DFT results

According to GGA-PBEsol, Ba2P (#139) has a cell volume per atom of 34 Å3/atom. At the r²SCAN level, L12 AuPd3 shows a cell volume per atom of 16 Å3/atom. At the GGA-PBEsol level, HgMg3TeSe3 (#38) (remark: doubtful) shows an average electronic part of the relative permittivity of 7.020 and a static refractive index n(0) averaged over directions of 2.650. According to rVV10, Ga4Sb3As (#156) has an average DOS within approximately ±0.2 eV of the Fermi level of 0.043 states/eV per atom. At the WC level, TaMoC2 (#174) shows an average DOS within approximately ±0.4 eV of the Fermi level of 0.417 states/eV per atom. At the HSE level, HfNb4Mo (Amm2) shows an average DOS within approximately ±0.4 eV of the Fermi level of 0.888 states/eV per atom, a maximum zone-centre phonon frequency ω_max of the modelled cell of 224.3 cm^-1 and a ΔE_mix vs. Cmmm Hf5Mo and Cmmm Nb5Mo of 49.68 meV per atom. At the LDA level, AlNH2 (#8) (fixed GaNH2 cell) shows a calculated smallest direct gap of 4.118 eV. At the LDA level, KNa4F5 (R-3m) shows an enthalpy of formation of -2.9 eV atom⁻¹. According to GGA-PBEsol, Pd2Cl5F3 (#8) (-3.6% (001) biaxial strain) has a lowest zone-center optical phonon frequency (negative if imaginary) of 32.54 cm^-1. At the GGA-PBEsol level, TiCuB (P-3m1) (on the lattice of TiAuB) shows a ρ_0 × λ (∥ c) of 25.91 10⁻¹⁶ Ω m². According to r²SCAN, Ca3MoO6 (C2/m) has an enthalpy of formation of -2.9 eV atom⁻¹. According to r2SCAN+rVV10, Ga5Sc3N8 (#156) has a calculated smallest direct gap of 2.610 eV. At the HSE level, NiO (R-3m) (-1.5% uniaxial strain along [11-20]) shows a maximum zone-centre phonon frequency ω_max of the modelled cell of 559.6 cm^-1, a maximum local spin moment of 1.698 μ_B, a strain energy of 1.789 meV per atom and a σ (uniaxial, tension positive) of -4.107 GPa. Experimentally, unstrained NiO (rhombohedral, R-3m) has an ordered moment of 2 μB (for Ni, neutron diffraction). At the rMS-RPBEl level, K2SbBr5 (#5) shows an electron effective mass m* of 0.81 m_0. According to rVV10, I (#13) has a lowest zone-center optical phonon frequency (negative if imaginary) of 28.91 cm^-1. According to Stillinger-Weber (force field), zinc-blende CdTe (uniaxially strained by +4.5% along [110], zero transverse strain) has a strain energy of 14.53 meV per atom and a σ (uniaxial, tension positive) of 2.966 GPa.